Simulation summary

ilmenite-type TiNiO3 by PBEsol+U (remark: of the electrons alone, at long wavelengths, on the crystal relaxed again in that, with a U of 6.2 eV on Ni) -> refr. index 2.44, Δn 0.193